Simulation summary

isolated bismuth adatom on an unsupported 2H-WSe2 monolayer / HSE06 (remark: such sites, shapes and spins missed their lab check) / distance from the Bi atom to its nearest neighbour, Se (charge -1) 3.47 Å / height of the Bi atom above the sheet's outer atomic plane (charge -1) 2.95 Å / Bader charge of the Bi atom (charge -1) -0.18 e